Computed values

| compound | symmetry | system | method | remark | result |
|---|---|---|---|---|---|
| CaW4C4 | I4/m | spin-orbit: if heavy | the Boltzmann equation for a metal (r2SCAN, scaled by Ziman's formula, with PBEsol's spin-orbit correction) | - | phonon-limited resistivity at 77 K by Ziman's formula in r2SCAN, with any correction for spin-orbit coupling 24.79 μΩ cm |
| V$_6$Hf$_3$LaSr$_8$O$_{27}$ | P$\bar{3}$1m | - | DFT (r2SCAN) | - | bulk modulus 188 GPa |
| Ti$_3$ScB$_6$C | R3m | - | DFT (r2SCAN) | - | bulk modulus 239 GPa |
| ZrBiYO$_5$(10$\bar{1}$1) surface | R3m | - | r2SCAN+rVV10 | may be polar | surface energy 1.0 J/m² |
| In$_5$Te$_4$Br | I4/mmm | - | DFT (r2SCAN) | - | volume 31 Å³ per atom |
| Be$_2$Ge$_5$N$_8$ | Pnma | - | DFT (r2SCAN) | - | density 5.24 g/cm³; energy above competing phases 64 meV/atom; cohesive energy 4.77 eV/atom |
| CoTcSc$_2$ | Fm$\bar{3}$m | - | r2SCAN+rVV10 | - | volume 16 Å³ per atom |
| β′-molybdic anhydride | P2$_1$/c | gap: HSE06, wavelength: 238, period: 96, width: 29, height: 144 | r2SCAN+U with the gap of HSE06, with independent particles | - | film's refractive index n at 238 nm 2.86; film's extinction coefficient k at 238 nm 1.70 |
| Ta$_3$YS$_6$ | P6$_3$22 | temperature: 300 | r2SCAN+rVV10 | - | lattice thermal conductivity in its best direction at 300 K by the Boltzmann equation in r2SCAN 18.78 W/(m K); mean lattice thermal conductivity with one isotope of each element at 300 K by the Boltzmann equation in r2SCAN 14.87 W/(m K); share of the heat-carrying phonons' scattering that is by four-phonon collisions at 300 K by the Boltzmann equation in r2SCAN 4.2 %; free path beyond which half of the heat is carried at 300 K by the Boltzmann equation in r2SCAN 106.2 nm; lattice thermal conductivity along a at 300 K by the Boltzmann equation in r2SCAN 18.78 W/(m K); lattice thermal conductivity along b at 300 K by the Boltzmann equation in r2SCAN 18.78 W/(m K) |
| HgCu$_2$O$_2$ | P4$_1$2$_1$2 | temperature: 600, bands: hse06, carriers: holes, doping: 19 | r2SCAN's bands fitted to HSE06's (with spin-orbit coupling) | - | band gap of the bands used, in HSE06 with spin-orbit coupling 1.34 eV |
| TeS$_2$O$_8$ | P$\bar{1}$ | - | r2SCAN+rVV10 | - | net magnetic moment 0.0 μB per atom |
| Be$_2$Ir | I4/mmm | - | rev-vdW-DF2 | - | net magnetic moment 0.0 μB per atom |
| NbZrSr$_2$O$_6$ | P2$_1$/c | - | DFT (r2SCAN) | - | spin polarisation of the current, negative for the minority spin 0.00 %; lowest plasma frequency of any direction 1.97 eV; highest plasma frequency of any direction 2.69 eV; resistivity times mean free path 30.7 10⁻¹⁶ Ω m²; resistivity times mean free path, along the best axis 25.0 10⁻¹⁶ Ω m²; resistivity times mean free path, along the worst axis 43.5 10⁻¹⁶ Ω m² |
| ReCa$_2$C$_2$(112) surface | Pnma | - | DFT (r2SCAN) | - | surface energy 1.3 J/m² |
| TaCuBa$_2$O$_6$ | Fm$\bar{3}$m | temperature: 300 | r2SCAN+U | - | share of the heat-carrying phonons' scattering that is by four-phonon collisions at 300 K by the Boltzmann equation in r2SCAN+U 5.0 %; free path beyond which half of the heat is carried at 300 K by the Boltzmann equation in r2SCAN+U 35.1 nm |
| CuTlPTeSe$_2$ | P2$_1$/c | - | hybrid DFT (HSE06) | - | theoretical least direct gap 2.24 eV; theoretical band gap with spin-orbit coupling 2.13 eV |